Simulation summary

Task: estimate the PBEsol result for a Zn dopant on a Pt site (Zn$_{\mathrm{Pt}}$) in MnPtSb (space group F-43m) (with 25% zinc).
Answer: lattice constant a 6.181 Å, mean distance between the dopant and its 8 nearest neighbours 2.696 Å and relative change in volume per atom 1.990 %

Q: What does PBEsol give for CsSrBr3 (space group Pnma)?
A: The average volume per atom is 39.6 Å^3/atom.

Q: What does PBEsol give for the neutral Ga vacancy (V$_{\mathrm{Ga}}$) (next to 4 P) in Al$_2$Ga$_4$NP$_5$ (space group C2) (36-atom cell, μ$_i$ = μ$_i$(pure element))?
A: The formation energy E$_f$ is 4.00 eV.

Task: estimate the PBEsol result for the (100) face of GeSiTi (space group Fdd2) (thickness t = 3.7 Å).
Answer: density of electronic states g(E) within roughly 0.2 eV on either side of the Fermi level 0.609 states/eV per atom

Q: What does r²SCAN give for neutral antisite Te on the Se sublattice (Te$_{\mathrm{Se}}$) in a sheet of Sb$_2$SeTe$_2$ (35-atom supercell) (remark: doubtful)?
A: The ionization potential is 5.46 eV.

Task: estimate the PBE result for a neutral O vacancy (site 2 of 3) in WTi3O8 (space group Cmmm) (24-atom cell) (remark: doubtful).
Answer: density of electronic states g(E) within roughly 0.4 eV on either side of the Fermi level 0.487 states/eV per atom and degree of spin polarisation around E$_F$ 36.20 %

Q: What does r²SCAN give for the neutral S vacancy (V$_{\mathrm{S}}$) in ullmannite (nickel antimony sulfide) (24-atom supercell)?
A: The average nearest-neighbor outward relaxation at the defect site is -0.036 Å and the maximum host-atom displacement Δr$_{max}$ is 0.432 Å.

Q: What does HSE06@PBE give for a neutral As-on-Al antisite (site 3 of 6) in GaAl6As7 (space group Cm) (42-atom cell) (remark: doubtful)?
A: The calculated width of the largest electronic gap close to E$_F$ is 0.680 eV.

Q: What does HSE06 give for Ge2CO2 (space group I-4m2)?
A: The calculated minimum direct band gap is 2.772 eV.

Task: estimate the PBEsol result for the (11-20) surface of InAlS3 (space group R3c) (6.4 Å film).
Answer: conduction band minimum below the vacuum level 4.98 eV

Task: estimate the PBE result for the neutral Se vacancy (V$_{\mathrm{Se}}$) (site 1 of 4) in MoNbSe$_8$W$_2$ (space group Pmm2) (24-atom cell, μ$_i$ = μ$_i$(pure element)) (remark: doubtful: it includes the strain energy of another functional's geometry).
Answer: formation energy E$_f$ 2.90 eV

Q: What does PBEsol give for the (010) face of CGe$_3$Pb$_2$SiSn (space group Amm2) (thickness t = 16.6 Å)?
A: The mean nearest-neighbour (NN) spacing is 2.352 Å, the film thickness measured between the outermost atomic centers is 17.42 Å and the minimum nearest-neighbour distance is 2.245 Å.

Q: What does PET-OMat-S (machine-learned potential) give for ordered PtSi$_{0.5}$Ge$_{0.5}$ (space group Pmc2$_1$) (remark: without LO-TO splitting)?
A: The ω$_{max}$(Γ) is 370 cm^-1.

Q: What does PW91 give for a Pb dopant on a Ga site (Pb$_{\mathrm{Ga}}$) in zinc blende gallium antimonide (1/16 substitution) (remark: doubtful: it includes the strain energy of another functional's geometry)?
A: The energy of substitution is 0.91 eV.

Q: What does WC give for C$_5$Hf$_4$W (space group Immm)?
A: The density of electronic states g(E) within roughly 0.4 eV on either side of the Fermi level is 0.262 states/eV per atom.

Q: What does rev-vdW-DF2 give for a 2D slab of S$_2$Se$_2$SnTa (space group Pm) (layer number N = 1) (remark: doubtful)?
A: The vacuum work function is 5.46 eV.

Task: estimate the PBEsol result for the neutral In vacancy (V$_{\mathrm{In}}$) (site 2 of 2) in AlGa$_3$In$_2$P$_6$ (space group P1) (24-atom cell, μ$_i$ = μ$_i$(pure element)) (remark: doubtful: it includes the strain energy of another functional's geometry).
Answer: formation energy E$_f$ 4.11 eV

Task: estimate the GW (G0W0@PBEsol) result for MgO (space group F-43m).
Answer: calculated band gap 5.77 eV
Measurements on MgO (Fm-3m) find a band gap of 7.8 eV (direct).

Q: What does MACE-MPA-0 (machine-learned potential) give for AgCu$_2$Ni (space group P2$_1$/m)?
A: The incompressibility is 127 GPa.

Task: estimate the HSE06 result for rutile TiO2 (space group P42/mnm).
Answer: calculated band gap 3.32 eV
When it is measured, the band gap is 3.0 eV (rutile).

Task: estimate the PBEsol result for Li$_4$NaO$_6$Re (space group C2).
Answer: average electron effective mass 1.80 m_e

Q: What does PBE give for BC$_5$Li (space group Amm2)?
A: The lattice constant a is 3.848 Å, the length of lattice vector b is 7.639 Å, the lattice parameter c is 4.425 Å, the D$_{calc}$ is 1.987 g cm⁻³, the mean nearest-neighbour (NN) spacing is 1.587 Å and the minimum nearest-neighbour distance is 1.442 Å.

Task: estimate the PBEsol result for the (0001) face of hexagonal germania (thickness t = 5.7 Å) (remark: doubtful).
Answer: mean nearest-neighbour (NN) spacing 1.721 Å and minimum nearest-neighbour distance 1.656 Å

Task: estimate the EAM (force field) result for the (001) face of TiW$_2$ (space group Fmmm) (thickness t = 13.3 Å).
Answer: surface energy 2.82 J/m2